Calculated properties

| Formula | Symmetry | System | lab value | Theory | Result |
|---|---|---|---|---|---|
| RbCdInAs₂ | P3m1, No. 156 | ISPIN = 1 | - | r2SCAN+rVV10 | K_0 37 GPa |
| NaLuTe2 | R-3m | - | - | r2SCAN+rVV10 | volume 30.0 Å³ per atom |
| tetragonal scheelite BiVO₄ | - | (101) surface | - | r²SCAN | E_vac − E_VBM 6.29 eV |
| KIrS₂ | R3̄m, No. 166 | - | - | HSE06 | calculated band gap 2.34 eV |
| SrAs2O6 | P63/mcm | - | - | r²SCAN | ρ_calc 4.94 g/cc; energy relative to competing phases -94 meV per atom; cohesive energy 4.67 eV per atom |
| LiGaS2 | Pna21 | - | density = 2.94 g/cm³ (calculated X-ray density) | r2SCAN+rVV10 | ρ_calc 2.95 g/cc; energy relative to competing phases -97 meV per atom; cohesive energy 3.89 eV per atom |
| Ag₂GaTe₃ | Imm2, No. 44 | - | - | r2SCAN+rVV10 | ρ_calc 6.15 g/cc; energy relative to competing phases 52 meV per atom; cohesive energy 2.98 eV per atom; density of states at the Fermi level 0.52 per eV per atom |
| Mg2Ge2AsP3 | C2 | (30-1) surface | - | r²SCAN | surface formation energy 0.79 J/m^2 |